Calculated properties

Crystal	Symmetry	Case	Method	Result
HfNb2C3	P4/nmm	-	r2SCAN	modulus of rigidity 210 GPa; Young's modulus E 506 GPa
Be₃TiN₃	P6₃/mmc	-	r2SCAN	magnetic moment 0.0 μB/atom
BeSi₇B₅₅As₇	P1	-	r2SCAN+rVV10	cell volume per atom 10 Å^3/atom
Ca₂YC₆	Immm	-	r2SCAN	reflectivity difference ΔR between polarisations at λ = 633 nm 59 points; mean interband contribution to Im ε between 800 and 2500 nm 0.5; volume-normalized absorption cross-section of a small spherical particle in water, averaged over λ = 700–1350 nm 44.7 μm² per μm³; volume-normalized absorption cross-section of a small spherical particle in water, averaged over λ = 400–700 nm 4.2 μm² per μm³
HfZrFe₄	F4̄3m	-	r2SCAN, Reuss's bound at 300 K	r2SCAN-calculated K_Reuss at 300 K 140.8 GPa
LiMgBeBC₂	Pmma	-	r2SCAN	cell volume per atom 9 Å^3/atom
KIrO₂	P6₃/mmc	temperature: 300, mass of: K, mass: 85.5	Boltzmann equation in r2SCAN, with K's mass set to 85.5	r2SCAN Boltzmann-transport lattice thermal conductivity κ_lat at 300 K, averaged over x, y and z, with the mass of one element artificially changed 37.52 W m⁻¹ K⁻¹; maximum directional κL at 300 K from the r2SCAN phonon Boltzmann transport equation with one element's mass modified 52.83 W m⁻¹ K⁻¹; lattice thermal conductivity along the least conductive direction at 300 K (BTE, r2SCAN, one element's atomic mass modified) 6.89 W m⁻¹ K⁻¹; κL,max/κL,min at 300 K (r²SCAN, BTE, mass of one element modified) 7.66; direction-averaged κL at 300 K without isotope scattering (r2SCAN phonon BTE, modified atomic mass for one element) 39.58 W m⁻¹ K⁻¹; average frequency-normalised phonon broadening at 300 K from Boltzmann transport in r2SCAN with a modified mass for one element 0.56 %
Pt₄Zn₃Ga	Pmmm	-	optB86b-vdW	crystal density 15.05 g/cm³; formation energy ΔEcp relative to the most competing phases 21 meV per atom; density of states at the Fermi level 0.22 per eV per atom